First-principles data

bare W(110), reaction Ru(EtCp)2 → C14H17Ru* + H* (by C-H scission; Ru(EtCp)2 = bis(ethylcyclopentadienyl)ruthenium) at a full inhibitor layer of (dimethylamino)trimethylsilane (bound by SiMe3(NMe2) → SiC5H14N* + ½ H2; 2.0 per nm²), less one molecule per cell,, 1.48 nm² cell, gas at 10 Pa by transition-state theory on optB88-vdW//r²SCAN+rVV10 (remark: not checked against measurements; other bonds change too; with estimated vibrations) -> log10 of the net rate per site in s⁻¹, ignoring competing reactions (150 °C) 4.2, log10 of the net rate per site in s⁻¹, ignoring competing reactions (250 °C) 4.1, log10 of the net rate per site in s⁻¹, ignoring competing reactions (350 °C) 4.1
isolated neutral Rb–Cd diatomic system, lowest electronic state found, relative to the separated-atom limit by scalar-relativistic MP2 (remark: not checked against measurements) -> interaction energy (2.6 Å apart) 1.297 eV, interaction energy (2.8 Å apart) 0.729 eV, interaction energy (3 Å apart) 0.388 eV, interaction energy (3.25 Å apart) 0.155 eV, interaction energy (3.5 Å apart) 0.042 eV
an adlayer of PF3 on Ru(0001), 1.02 nm² cell by rev-vdW-DF2 -> mean adsorption energy per adsorbate (negative if bound) (1.0 per nm²) -1.81 eV, mean adsorption energy per adsorbate (negative if bound) (2.0 per nm²) -1.82 eV, mean adsorption energy per adsorbate (negative if bound) (2.9 per nm²) -1.83 eV, mean adsorption energy per adsorbate (negative if bound) (3.9 per nm²) -1.83 eV, mean adsorption energy per adsorbate (negative if bound) (4.9 per nm²) -1.66 eV, mean adsorption energy per adsorbate (negative if bound) (5.9 per nm²) -1.45 eV
pristine Mo(110), Ru atom (bonded to 8 C, and to Mo of the surface) of intact adsorbed RuCpEt(CO)2, θ = 0.89 nm⁻² by r²SCAN+rVV10 -> shortest bond length Ru-C 2.05 Å, longest bond length Ru-C 2.30 Å, bond length Ru-Mo (to the surface) 2.73 Å, height above the adsorbate-free surface's top heavy atom 2.4 Å
hydroxylated monoclinic ZrO2(-111) with 4.5 bridging OH nm⁻², reaction Hf(NEtMe)4 → Hf(NEtMe)3* + NEtMe* (with further changes of bonds; Hf(NEtMe)4 = tetrakis(ethylmethylamido)hafnium), in-plane cell area 1.33 nm², pressure of the gas 10 Pa by transition-state theory on rev-vdW-DF2//r²SCAN+rVV10 (remark: this method missed its lab check on sticking probabilities; a higher saddle may lie on the way; an upper limit; no saddle was found) -> log10 of the reaction probability per collision (250 °C) 0.0
amorphous phase of In-Ga-Zn-O with 1:1:4 cation stoichiometry, O atom (neighbours Zn at 1.92 Å (which has 4 O), Ga at 1.96 Å (5 O), Zn at 1.96 Å (5 O), Zn at 2.24 Å (5 O)), defect-free, melt-quenched sample 1, broadened by 1 eV, energy scale aligned to the experimental peak of ZnO by r²SCAN with half a core hole (remark: not checked against measurements; a learned potential made the glass) -> peak cross-section of the O K-edge absorption (1st of 3 peaks) 1.20 Mb, peak cross-section of the O K-edge absorption (2nd of 3 peaks) 1.10 Mb, peak cross-section of the O K-edge absorption (3rd of 3 peaks) 0.52 Mb
tetragonal MoSi2(110) surface (Mo/Si-terminated) containing one Ti-on-Si point defect at a depth of 4.5 Å by RPBE on rescaled rev-vdW-DF2 geometries (remark: the same calculation in rev-vdW-DF2 missed its lab check on pure metals) -> substitution energy (Ti taken from solid Ti, Si returned to solid Si) 0.88 eV
reaction [VO2(H2O)4]⁺ + C2H5NO2 ⇌ [VO(C2H5NO2)(OH)2(H2O)2]⁺ + H2O in aqueous solution, ligand, in any protonation state: glycinate by ωB97M-V/C-PCM//B3LYP-D4 with no outer waters (remark: not checked against measurements, and ωB97M-V/SMD's mean absolute error on binding constants is 8.1 log units) -> log10 of the equilibrium constant at 25 °C 9.7